Computed values

Task: estimate the rev-vdW-DF2 result for monoclinic HfTiZr2Se8 (space group C2) (at the lattice parameters of HfTiZr2S8).
Answer: D(E) averaged from about 0.4 eV below to about 0.4 eV above EF 0.246 states/eV per atom

Q: What does rev-vdW-DF2 give for orthorhombic Ta3MoSe8 (space group Imm2) (+1% [100] uniaxial strain, lateral dimensions fixed)?
A: The D(E) averaged from about 0.4 eV below to about 0.4 eV above EF is 0.616 states/eV per atom, the E_strained − E_unstrained is 0.919 meV/atom and the σ (uniaxial, tension positive) is 1.518 GPa.

Task: estimate the HISS result for monoclinic SrFeRhAs2 (space group C2).
Answer: D(E) averaged from about 0.4 eV below to about 0.4 eV above EF 0.277 states/eV per atom

Task: estimate the DFT (PBEsol) result for orthorhombic Ir2Co3AgNi2Al8 (space group Amm2) (at the lattice parameters of Ir2AgPt3Ni2Al8).
Answer: D(E) averaged from about 0.4 eV below to about 0.4 eV above EF 0.489 states/eV per atom, spin polarisation of the electronic states near the Fermi level -4.01 % and largest on-site spin moment 0.486 Bohr magnetons

Task: estimate the r2SCAN meta-GGA result for B3NAs2 (space group P3m1).
Answer: D(E) averaged from about 0.4 eV below to about 0.4 eV above EF 0.024 states/eV per atom

Task: estimate the HSE06 hybrid DFT result for Co3RuAg6Cu6 (space group Pm) (+1% uniaxial strain along [100], other dimensions held).
Answer: D(E) averaged from about 0.4 eV below to about 0.4 eV above EF 0.290 states/eV per atom, spin polarisation of the electronic states near the Fermi level -18.27 % and largest on-site spin moment 2.322 Bohr magnetons

Task: estimate the HISS result for cubic cobalt (Co) (space group P4132).
Answer: D(E) averaged from about 0.4 eV below to about 0.4 eV above EF 0.257 states/eV per atom, spin polarisation of the electronic states near the Fermi level -31.84 % and largest on-site spin moment 2.039 Bohr magnetons
As measured, Co (phase not stated) has an ordered moment of 1.71 μB (for Co, net of 3d and 4s parts, neutron diffraction).

Task: estimate the r2SCAN meta-GGA result for hexagonal Pd5AuSn3 (space group P63/mcm).
Answer: D(E) averaged from about 0.4 eV below to about 0.4 eV above EF 0.318 states/eV per atom